wurtz-stannite Cu2HgSiS4 by DFT-r2SCAN -> wavenumber of the most intense infrared band 480 cm-1, integrated intensity of the strongest infrared absorption band 671 km/mol, total infrared absorption intensity 2416 km/mol, maximum polar LO phonon wavenumber 531 cm-1
orthorhombic lithium manganese dioxide by r²SCAN+U and HSE06 -> wavenumber of the most intense infrared band 492 cm-1, integrated intensity of the strongest infrared absorption band 1259 km/mol, total infrared absorption intensity 2885 km/mol, maximum polar LO phonon wavenumber 769 cm-1
C2H6BaN8O4 (C2/c, no. 15) by r²SCAN+rVV10 and r²SCAN -> wavenumber of the most intense infrared band 2556 cm-1, integrated intensity of the strongest infrared absorption band 8789 km/mol, total infrared absorption intensity 20345 km/mol, maximum polar LO phonon wavenumber 3576 cm-1
TlAuCl4 (thallium tetrachloroaurate) (C2/c, no. 15) by r²SCAN+rVV10 and r²SCAN -> wavenumber of the most intense infrared band 348 cm-1, integrated intensity of the strongest infrared absorption band 105 km/mol, total infrared absorption intensity 355 km/mol, maximum polar LO phonon wavenumber 358 cm-1
ZnSc2F8 (C2/m) by DFT-r2SCAN -> wavenumber of the most intense infrared band 368 cm-1, integrated intensity of the strongest infrared absorption band 904 km/mol, total infrared absorption intensity 4142 km/mol, maximum polar LO phonon wavenumber 705 cm-1
Cu3TaTeSe2S (Cm, no. 8) by DFT-r2SCAN -> wavenumber of the most intense infrared band 403 cm-1, integrated intensity of the strongest infrared absorption band 126 km/mol, total infrared absorption intensity 256 km/mol, maximum polar LO phonon wavenumber 410 cm-1
Rb4Mg3H10 (Cmce, no. 64) by DFT-r2SCAN -> wavenumber of the most intense infrared band 723 cm-1, integrated intensity of the strongest infrared absorption band 4020 km/mol, total infrared absorption intensity 25816 km/mol, maximum polar LO phonon wavenumber 1392 cm-1
Ba3CoO5 (I4/mcm, no. 140) by r²SCAN+U and HSE06 -> wavenumber of the most intense infrared band 646 cm-1, integrated intensity of the strongest infrared absorption band 1322 km/mol, total infrared absorption intensity 5642 km/mol, maximum polar LO phonon wavenumber 714 cm-1